Simulation summary

compound; space group; functional; result
potassium sodium oxide KNaO; P-1; HSE06; calculated least direct gap 3.10 eV
Li6Ge2O7; P-1; HSE06; calculated least direct gap 5.33 eV
Na2AuSb; Cmcm; HSE06; calculated least direct gap 0.72 eV
AgY2PSe2; P-3m1; HSE06; calculated least direct gap 2.18 eV
potassium barium gallium selenide KBa2GaSe4; I-42m; HSE06; calculated least direct gap 2.92 eV
thallium tin bromide TlSn2Br5; I4/mcm; HSE06+D3; "calculated least direct gap 3.23 eV; density 5.65 g/cm³; energy above competing phases -23 meV/atom"
GeS2; Pna21; r2SCAN; calculated least direct gap 2.85 eV
sodium manganese fluoride Na2MnF6; P-31m; r2SCAN+U+rVV10; calculated least direct gap 3.66 eV